Simulation summary

According to HSE06 on r²SCAN+rVV10 geometries, a substrate-free Hf0.5Zr0.5O2 film 4 cation layers thick, cut parallel to the (001) plane of the tetragonal P42/nmc crystal (indices in the a, b, c = 3.6, 3.6, 5.2 Å setting, Hf/Zr alternating plane by plane, after adsorption of 2 H2O per side per 26 Å² cell) (remark: the same calculation in r2SCAN+rVV10 missed its lab check; the bare film is only metastable; it may have no barrier to the lower form; only metastable) has an adsorption energy per H2O relative to the bare film (negative if favorable) of -0.931 eV. According to HSE06 on r²SCAN+rVV10 geometries, a free-standing (100) film of 6 cation layers cut from non-polar orthorhombic (Pbcn) ZrO2 (indexed on a 5.0 × 5.6 × 5.2 Å cell, with 1 × (O replaced by 2 F) on each face per 29 Å² cell) (remark: not checked against measurements; the Pbcn crystal isn't quite a minimum; the bare film is only metastable) has a reaction energy relative to the bare film per O replaced by 2 F, consuming HF and releasing H2O (negative if favorable) of -2.877 eV and a Δ(E_vac − E_VBM) relative to the bare film (bulk VBM, mean of the two faces) of 1.21 eV. According to one-shot HSE06 on r²SCAN+rVV10 orbitals and geometries, a substrate-free HfO2 film 8 cation layers thick, cut parallel to the (112) plane of the tetragonal P42/nmc crystal (orientation given for a 3.6 × 3.6 × 5.2 Å bulk cell, each surface carrying 1 adsorbed HCl per 36 Å²) (remark: not checked against measurements; the bare film is only metastable; it may have no barrier to the lower form; only metastable) has an adsorption energy per HCl relative to the bare film (negative if favorable) of -2.827 eV.